We ran DFT-PBEsol on beta-Sn3N4 in P63/m and found that its G_VRH is 32.10 GPa, its Young's modulus E in the Hill approximation is 88.01 GPa, its C11 is 142.8 GPa, its C12 is 106.3 GPa, its C13 is 69.83 GPa and its C33 is 256.6 GPa. As measured, Sn3N4 (γ, spinel, Fd-3m) has a shear modulus of 64 GPa (nanoindentation).
We ran MACE-MPA-0 (machine-learned potential) on cubic manganese cobalt selenide MnCo3Se4 in P-43m and found that its G_VRH is 20.75 GPa, its Young's modulus E in the Hill approximation is 53.55 GPa, its C11 is 73.10 GPa, its C12 is 27.35 GPa, its C44 is 19.44 GPa and its polycrystalline Poisson's ratio ν (Hill average) is 0.290.
When tetragonal molybdenum iron gallium nitride MoFe2GaN in P4/mmm is calculated with SevenNet-l3i5 (machine-learned potential), the G_VRH is 74.96 GPa, the Young's modulus E in the Hill approximation is 204.9 GPa, the C11 is 368.6 GPa, the C12 is 235.7 GPa, the C13 is 182.1 GPa and the C33 is 375.5 GPa.
We ran PET-OMat-S (machine-learned potential) on orthorhombic cobalt nickel boride CoNiB2 in Pmn2_1 and found that its G_VRH is 121.8 GPa, its Young's modulus E in the Hill approximation is 318.7 GPa, its polycrystalline Poisson's ratio ν (Hill average) is 0.308, its polycrystalline longitudinal sound velocity is 7.737 km s⁻¹, its polycrystalline shear wave velocity is 4.076 km s⁻¹ and its Debye temperature from elastic wave velocities is 681.8 K.
When triclinic NaCuHgSiSSe3 in P1 is calculated with DFT-PBEsol, the G_VRH is 14.51 GPa, the Young's modulus E in the Hill approximation is 39.34 GPa, the polycrystalline Poisson's ratio ν (Hill average) is 0.355, the polycrystalline longitudinal sound velocity is 3.546 km s⁻¹ and the polycrystalline shear wave velocity is 1.679 km s⁻¹.
We ran PET-MAD-S 1.6 (machine-learned potential) on tetragonal zinc hafnium nitride ZnHfN2 in I-42d and found that its G_VRH is 54.10 GPa, its Young's modulus E in the Hill approximation is 144.7 GPa, its C11 is 179.1 GPa, its C12 is 128.1 GPa, its C13 is 127.7 GPa and its C33 is 215.9 GPa.
We ran MACE-MPA-0 (machine-learned potential) on triclinic SiCO4 in P1 and found that its G_VRH is 36.26 GPa, its Young's modulus E in the Hill approximation is 90.85 GPa, its maximum phonon frequency at Γ (simulation cell) is 1144 1/cm, its formation energy referenced to the P1 phases of SiO2 and CO2 is 51.89 meV/atom, its polycrystalline Poisson's ratio ν (Hill average) is 0.253 and its polycrystalline longitudinal sound velocity is 6.892 km s⁻¹.
When rhombohedral cadmium gallium bismuth selenide CdGaBiSe in R3m is calculated with PET-OMat-S (machine-learned potential), the G_VRH is 17.36 GPa, the Young's modulus E in the Hill approximation is 45.10 GPa, the C11 is 64.42 GPa, the C12 is 25.56 GPa, the C13 is 21.39 GPa and the C33 is 70.69 GPa.
We ran DFT-PBEsol on tetragonal copper silver aluminum telluride CuAgAl2Te4 in I-4 and found that its G_VRH is 21.24 GPa, its Young's modulus E in the Hill approximation is 56.32 GPa, its maximum phonon frequency at Γ (simulation cell) is 317.1 1/cm, its formation energy referenced to the I-42d phases of AgAlTe2 and CuAlTe2 is 4.805 meV/atom, its polycrystalline Poisson's ratio ν (Hill average) is 0.326 and its polycrystalline longitudinal sound velocity is 3.906 km s⁻¹.
When monoclinic MoTiCN in P2/m is calculated with PET-OMat-S (machine-learned potential), the G_VRH is 152.4 GPa, the Young's modulus E in the Hill approximation is 387.3 GPa, the polycrystalline Poisson's ratio ν (Hill average) is 0.271, the polycrystalline longitudinal sound velocity is 8.313 km s⁻¹, the polycrystalline shear wave velocity is 4.660 km s⁻¹ and the Debye temperature from elastic wave velocities is 715.6 K.
We ran PET-OMat-S (machine-learned potential) on orthorhombic lanthanum copper carbide LaCuC2 in Amm2 and found that its G_VRH is 58.20 GPa, its Young's modulus E in the Hill approximation is 150.8 GPa, its polycrystalline Poisson's ratio ν (Hill average) is 0.296, its polycrystalline longitudinal sound velocity is 5.554 km s⁻¹, its polycrystalline shear wave velocity is 2.992 km s⁻¹ and its Debye temperature from elastic wave velocities is 408.2 K.
We ran SevenNet-l3i5 (machine-learned potential) on Rh2Ni3 in Immm and found that its G_VRH is 77.34 GPa, its Young's modulus E in the Hill approximation is 208.4 GPa, its polycrystalline Poisson's ratio ν (Hill average) is 0.347, its polycrystalline longitudinal sound velocity is 5.690 km s⁻¹, its polycrystalline shear wave velocity is 2.751 km s⁻¹ and its Debye temperature from elastic wave velocities is 397.6 K.
We ran SevenNet-0 (machine-learned potential) on orthorhombic ordered KAuSe1.5S0.5 in Amm2 and found that its G_VRH is 5.79 GPa, its Young's modulus E in the Hill approximation is 15.37 GPa, its maximum phonon frequency at Γ (simulation cell) is 253.4 1/cm, its formation energy referenced to the P4/mbm phases of KAuSe2 and KAuS2 is -0.596 meV/atom, its polycrystalline Poisson's ratio ν (Hill average) is 0.327 and its polycrystalline longitudinal sound velocity is 2.031 km s⁻¹.
When Zn2SiO4 in I-42m is calculated with MACE-MPA-0 (machine-learned potential), the G_VRH is 36.92 GPa, the Young's modulus E in the Hill approximation is 98.60 GPa, the C11 is 135.3 GPa, the C12 is 78.35 GPa, the C13 is 86.64 GPa and the C33 is 123.7 GPa.
We ran PET-OMat-S (machine-learned potential) on rhombohedral ordered Na0.5Li0.5SnBr3 in R3 and found that its G_VRH is 4.72 GPa, its Young's modulus E in the Hill approximation is 12.14 GPa, its C11 is 16.51 GPa, its C12 is 8.56 GPa, its C13 is 5.17 GPa and its C33 is 15.02 GPa.
When trigonal Ti2Ge3C5 in P3m1 is calculated with PET-MAD-S 1.6 (machine-learned potential), the G_VRH is 93.45 GPa, the Young's modulus E in the Hill approximation is 235.2 GPa, the C11 is 310.5 GPa, the C12 is 80.04 GPa, the C13 is 91.13 GPa and the C33 is 316.1 GPa.
When triclinic Ag2TaAsO6 in P-1 is calculated with SevenNet-l3i5 (machine-learned potential), the G_VRH is 19.38 GPa, the Young's modulus E in the Hill approximation is 52.07 GPa, the polycrystalline Poisson's ratio ν (Hill average) is 0.344, the polycrystalline longitudinal sound velocity is 3.633 km s⁻¹, the polycrystalline shear wave velocity is 1.772 km s⁻¹ and the Debye temperature from elastic wave velocities is 238.9 K.
We ran DFT-PBEsol on Y2ScCuAg2O6 in C2 and found that its G_VRH is 35.43 GPa, its Young's modulus E in the Hill approximation is 97.18 GPa, its maximum phonon frequency at Γ (simulation cell) is 637.7 1/cm, its formation energy referenced to the C2/m phases of Y2ScCu3O6 and Y2ScAg3O6 is 12.85 meV/atom, its polycrystalline Poisson's ratio ν (Hill average) is 0.372 and its polycrystalline longitudinal sound velocity is 5.585 km s⁻¹.
We ran MACE-MPA-0 (machine-learned potential) on rhombohedral Ba2Zn3 intermetallic in R-3m and found that its G_VRH is 7.09 GPa, its Young's modulus E in the Hill approximation is 18.82 GPa, its C11 is 27.08 GPa, its C12 is 13.86 GPa, its C13 is 15.55 GPa and its C33 is 19.99 GPa.
When tetragonal B3N2P in I-4m2 is calculated with DFT-PBEsol, the G_VRH is 252.3 GPa, the Young's modulus E in the Hill approximation is 579.2 GPa, the C11 is 612.9 GPa, the C12 is 51.48 GPa and the C13 is 143.1 GPa.
When tetragonal K2AsF5 in I4mm is calculated with DFT-PBEsol, the G_VRH is 7.83 GPa, the Young's modulus E in the Hill approximation is 20.83 GPa, the C11 is 36.36 GPa, the C12 is 11.68 GPa and the C13 is 13.61 GPa.
When tetragonal nickel palladium germanide Ni2PdGe in P4/mmm is calculated with MACE-MPA-0 (machine-learned potential), the G_VRH is 77.34 GPa, the Young's modulus E in the Hill approximation is 203.4 GPa, the C11 is 256.0 GPa, the C12 is 145.9 GPa, the C13 is 143.6 GPa and the C33 is 271.0 GPa.
We ran rev-vdW-DF2 on rhombohedral Sb2S2Te in R-3m and found that its G_VRH is 22.30 GPa, its Young's modulus E in the Hill approximation is 55.42 GPa, its C11 is 82.75 GPa, its C12 is 29.30 GPa and its C13 is 21.56 GPa.
When tetragonal CaSnO2S in P4mm is calculated with MACE-MPA-0 (machine-learned potential), the G_VRH is 38.82 GPa, the Young's modulus E in the Hill approximation is 99.75 GPa, the C11 is 144.4 GPa, the C12 is 53.86 GPa, the C13 is 43.20 GPa and the C33 is 128.2 GPa.
When monoclinic Pb6Bi3IBr2 in C2/m is calculated with DFT-PBEsol, the G_VRH is 17.11 GPa, the Young's modulus E in the Hill approximation is 44.05 GPa, the polycrystalline Poisson's ratio ν (Hill average) is 0.287, the polycrystalline longitudinal sound velocity is 2.562 km s⁻¹, the polycrystalline shear wave velocity is 1.401 km s⁻¹ and the Debye temperature from elastic wave velocities is 143.2 K.
We ran MACE-MPA-0 (machine-learned potential) on monoclinic yttrium tin telluride Y2SnTe4 in C2/m and found that its G_VRH is 15.64 GPa, its Young's modulus E in the Hill approximation is 40.26 GPa, its polycrystalline Poisson's ratio ν (Hill average) is 0.287, its polycrystalline longitudinal sound velocity is 3.139 km s⁻¹, its polycrystalline shear wave velocity is 1.717 km s⁻¹ and its Debye temperature from elastic wave velocities is 172.5 K.
When VAu3Cu2 in P4/mmm is calculated with PET-MAD-S 1.6 (machine-learned potential) (remark: not the ground state), the G_VRH is 47.18 GPa, the Young's modulus E in the Hill approximation is 128.1 GPa, the C11 is 194.8 GPa, the C12 is 124.1 GPa, the C13 is 131.0 GPa and the C33 is 185.3 GPa.
When orthorhombic ordered Cs0.2Rb0.8I in Immm is calculated with PET-OMAD-S (machine-learned potential), the G_VRH is 4.54 GPa, the Young's modulus E in the Hill approximation is 11.80 GPa, the polycrystalline Poisson's ratio ν (Hill average) is 0.300, the polycrystalline longitudinal sound velocity is 2.076 km s⁻¹, the polycrystalline shear wave velocity is 1.110 km s⁻¹ and the Debye temperature from elastic wave velocities is 100.2 K.
When monoclinic ordered Sn0.25Si0.75 in P2/m is calculated with DFT-PBEsol, the G_VRH is 43.05 GPa, the Young's modulus E in the Hill approximation is 108.0 GPa, the polycrystalline Poisson's ratio ν (Hill average) is 0.255, the Vickers hardness (empirical model) is 6.501 GPa, the polycrystalline longitudinal sound velocity is 6.009 km s⁻¹ and the polycrystalline shear wave velocity is 3.448 km s⁻¹.
When tetragonal CsCd4P2As in P4/mmm is calculated with SevenNet-0+D3(BJ) (machine-learned potential), the G_VRH is 10.21 GPa, the Young's modulus E in the Hill approximation is 27.45 GPa, the C11 is 59.96 GPa, the C12 is 23.48 GPa, the C13 is 19.20 GPa and the C33 is 33.91 GPa.
We ran MACE-MPA-0 (machine-learned potential) on trigonal thallium copper oxide TlCu3O2 in P-3m1 and found that its G_VRH is 8.30 GPa, its Young's modulus E in the Hill approximation is 22.36 GPa, its C11 is 46.07 GPa, its C12 is 29.40 GPa, its C13 is 16.07 GPa and its C33 is 24.12 GPa.
We ran MACE-MPA-0+D3(BJ) (machine-learned potential) on orthorhombic Lu2Sc2S3O4 in Amm2 and found that its G_VRH is 50.83 GPa, its Young's modulus E in the Hill approximation is 131.5 GPa, its maximum phonon frequency at Γ (simulation cell) is 532.8 1/cm, its formation energy referenced to the Amm2 phases of Lu4S3O4 and Sc4S3O4 is -3.275 meV/atom, its polycrystalline Poisson's ratio ν (Hill average) is 0.293 and its polycrystalline longitudinal sound velocity is 5.321 km s⁻¹.